Simulation summary

hybrid DFT (HSE06) run on Cd₃O₅Si in P-43m, no. 215 finished: net magnetic moment μ = 0.00 μ_B/atom
optB86b-vdW run on LiTe3 in R-3m finished: net magnetic moment μ = 0.00 μ_B/atom
DFT (r2SCAN) run on ClF₅Sr₃ in Amm2, no. 38 finished: net magnetic moment μ = 0.00 μ_B/atom
r2SCAN+D4 run on sinoite (N₂OSi₂) finished: net magnetic moment μ = 0.00 μ_B/atom
DFT (r2SCAN) run on BiDyLiRh in F-43m, no. 216 (remark: 4f moments left out) finished: net magnetic moment μ = 0.00 μ_B/atom
r2SCAN+rVV10 run on Al₂P₄SiZn in I-42m, no. 121 finished: net magnetic moment μ = 0.00 μ_B/atom
optB86b-vdW run on Na2CuP in Cmcm finished: net magnetic moment μ = 0.00 μ_B/atom
DFT (r2SCAN) run on Ca₂S₆SnSr₃ in C2/m, no. 12 finished: net magnetic moment μ = 0.00 μ_B/atom
DFT (r2SCAN) run on As₂CaCu₂Na in P-3m1, no. 164 finished: net magnetic moment μ = 0.00 μ_B/atom
r2SCAN+rVV10 run on Ba3SbCl3 in Pm-3m finished: net magnetic moment μ = 0.00 μ_B/atom
DFT (r2SCAN) run on CsCd4As2I3 in P-4m2 finished: net magnetic moment μ = 0.00 μ_B/atom
rev-vdW-DF2 run on Y2Br3 in C2/m finished: net magnetic moment μ = 0.00 μ_B/atom
DFT (r2SCAN) run on CuSSe in P2₁3, no. 198 finished: net magnetic moment μ = 0.00 μ_B/atom
DFT (r2SCAN) run on ordered Mg₀.₅Zn₁.₅TiO₄ in Cc, no. 9 finished: net magnetic moment μ = 0.00 μ_B/atom
DFT (r2SCAN) run on O₅PbTi₂ in Pmmn, no. 59 finished: net magnetic moment μ = 0.00 μ_B/atom
rev-vdW-DF2 run on BaFI₂ in P4/nmm, no. 129 finished: net magnetic moment μ = 0.00 μ_B/atom
DFT (r2SCAN) run on LuRh₂Sn in I4/mmm, no. 139 finished: net magnetic moment μ = 0.00 μ_B/atom
DFT (r2SCAN) run on CuO₆Sr₂Tl₂ in I4/mmm, no. 139 finished: net magnetic moment μ = 0.00 μ_B/atom
DFT (r2SCAN) run on PaPt4Ge12 in Im-3 finished: net magnetic moment μ = 0.00 μ_B/atom
DFT (r2SCAN) run on Lu₂S₂Te in Immm, no. 71 finished: net magnetic moment μ = 0.00 μ_B/atom
DFT (r2SCAN) run on YZr2Re in Fm-3m finished: net magnetic moment μ = 0.00 μ_B/atom
r2SCAN+rVV10 run on AsIK₃ in P6₃/mmc, no. 194 finished: net magnetic moment μ = 0.00 μ_B/atom
r2SCAN+D3 run on Ar₃Hg in P6₃/mmc, no. 194 finished: net magnetic moment μ = 0.00 μ_B/atom
r2SCAN+rVV10 run on Au₅Rb in P6/mmm, no. 191 finished: net magnetic moment μ = 0.00 μ_B/atom
r2SCAN+rVV10 run on KMgSb in P4/nmm, no. 129 finished: net magnetic moment μ = 0.00 μ_B/atom
DFT (r2SCAN) run on AlCeNi in P-62m, no. 189 finished: net magnetic moment μ = 0.00 μ_B/atom
DFT (r2SCAN) run on As₂RuZr₆ in P-62m, no. 189 finished: net magnetic moment μ = 0.00 μ_B/atom
DFT (r2SCAN) run on Ca2NiTiO6 in C2/m finished: net magnetic moment μ = 0.00 μ_B/atom
DFT-PBE run on SrCaPd in Pnma finished: net magnetic moment μ = 0.00 μ_B/atom
r2SCAN+rVV10 run on TlPb3S3F in R3m finished: net magnetic moment μ = 0.00 μ_B/atom
r2SCAN+rVV10 run on BiCl₆Cs₂Tl in Fm-3m, no. 225 finished: net magnetic moment μ = 0.00 μ_B/atom
rev-vdW-DF2 run on PbSnSeS in P4mm finished: net magnetic moment μ = 0.00 μ_B/atom